Calculated properties

With DFT-r2SCAN, we obtain for orthorhombic Ba3 S1 Se2 (Immm) a D_calc of 4.691 g/cm^3, a mean distance to the closest neighbouring atom of 3.262 Å, an a-axis lattice constant of 4.644 Å, a b of 6.580 Å, a c of 13.95 Å and a mean Ba-site bond distance (CN = 6) of 3.287 Å.
With r2SCAN+rVV10, we obtain for orthorhombic C3 Ge1 Sn1 Zr3 (Pmm2) a D_calc of 5.548 g/cm^3, a mean distance to the closest neighbouring atom of 2.224 Å, an a-axis lattice constant of 3.526 Å, a b of 3.632 Å, a c of 11.71 Å and a mean distance between the Zr site and its first-shell neighbors of 2.185 Å.
Calculations on SnPbS4 (P21/c) with DFT-HSE06 yield a D_calc of 4.644 g/cm^3, a mean distance to the closest neighbouring atom of 2.368 Å, an a-axis lattice constant of 6.867 Å, a b of 6.875 Å, a c of 6.881 Å and a conventional-cell β of 91.30 °.
Calculations on monoclinic Ca1 Cl3 N3 Sr3 Zn2 (Cm) with DFT-PBEsol yield a D_calc of 4.245 g/cm^3, a mean distance to the closest neighbouring atom of 2.429 Å, an a-axis lattice constant of 6.235 Å, a b of 10.79 Å, a c of 7.110 Å and a conventional-cell β of 107.8 °.
With DFT-r2SCAN, we obtain for Ga4Al3NAs6 (R3m) a D_calc of 4.660 g/cm^3, a mean distance to the closest neighbouring atom of 2.339 Å, an a-axis lattice constant of 3.897 Å, a c of 66.94 Å and a mean As-site bond distance (CN = 4) of 2.421 Å.
With DFT-PBEsol, we obtain for cubic F6 Na1 Rb2 Zn1 (Fm-3m) a D_calc of 4.134 g/cm^3, a mean distance to the closest neighbouring atom of 2.189 Å, an a-axis lattice constant of 8.433 Å and a mean Rb-site bond distance (CN = 12) of 2.986 Å.
With DFT-r2SCAN, we obtain for orthorhombic elemental tin (Pbam) a D_calc of 5.362 g/cm^3, a mean distance to the closest neighbouring atom of 2.824 Å, an a-axis lattice constant of 8.793 Å, a b of 14.37 Å, a c of 4.656 Å and a mean Sn-site bond distance (CN = 4) of 2.847 Å. In the lab, Sn (white tin, I41/amd) shows a density of 7.3 g/cm³ (293 K).
Calculations on tetragonal Ir1 Pt2 W3 (P4/mmm) with DFT-r2SCAN yield a D_calc of 20.70 g/cm^3, a mean distance to the closest neighbouring atom of 2.734 Å, an a-axis lattice constant of 2.734 Å, a c of 12.17 Å and a mean W-site bond distance (CN = 12) of 2.780 Å.
Calculations on Sr2Au3Ge (R-3m) with DFT-PBEsol yield a D_calc of 10.58 g/cm^3, a mean distance to the closest neighbouring atom of 2.963 Å, an a-axis lattice constant of 5.802 Å, a c of 13.54 Å and a mean Au-site bond distance (CN = 12) of 3.102 Å.
Calculations on tetragonal Cd2 Ge1 N4 Si1 (I-4) with DFT-r2SCAN yield a D_calc of 6.396 g/cm^3, a mean distance to the closest neighbouring atom of 1.894 Å, an a-axis lattice constant of 4.861 Å, a c of 8.387 Å and a mean Cd-site bond distance (CN = 4) of 2.271 Å.
Calculations on monoclinic barium carbonate with DFT-r2SCAN yield a D_calc of 4.178 g/cm^3, a mean distance to the closest neighbouring atom of 1.572 Å, an a-axis lattice constant of 4.553 Å, a b of 5.298 Å, a conventional-cell β of 109.0 ° and a mean C-site bond distance (CN = 3) of 1.289 Å. Experimentally, BaCO3 (witherite, Pnma) has a density of 4.275 g/cm³ (given as specific gravity).
Calculations on trigonal C4 Ge2 Hf1 Ti1 (P3m1) with DFT-r2SCAN yield a D_calc of 6.547 g/cm^3, a mean distance to the closest neighbouring atom of 2.025 Å, an a-axis lattice constant of 3.329 Å, a c of 11.09 Å and a mean Ge-site bond distance (CN = 4) of 2.019 Å.
With DFT-PBEsol, we obtain for cubic Cu2 Pd1 Pt1 (Fm-3m) a D_calc of 13.59 g/cm^3, a mean distance to the closest neighbouring atom of 2.571 Å, an a-axis lattice constant of 5.939 Å and a mean Pd-site bond distance (CN = 8) of 2.571 Å.
With DFT-r2SCAN, we obtain for tetragonal Ge1 La1 Zn1 (P4/nmm) a D_calc of 6.315 g/cm^3, a mean distance to the closest neighbouring atom of 2.863 Å, an a-axis lattice constant of 4.536 Å, a c of 7.077 Å and a mean Ge-site bond distance (CN = 4) of 2.736 Å.
Calculations on monoclinic Ag1 Au1 Ca1 Mg1 (Cm) with DFT-r2SCAN yield a D_calc of 6.840 g/cm^3, a mean distance to the closest neighbouring atom of 2.838 Å, a mean Au–neighbor distance (10 nearest neighbors) of 2.996 Å and a mean Ag–neighbor distance (10 nearest neighbors) of 3.015 Å.
With DFT-r2SCAN, we obtain for cubic Fe3 Ir1 (Pm-3n) a D_calc of 11.61 g/cm^3, a mean distance to the closest neighbouring atom of 2.412 Å, an a-axis lattice constant of 4.686 Å and a mean Fe-site bond distance (CN = 14) of 2.723 Å.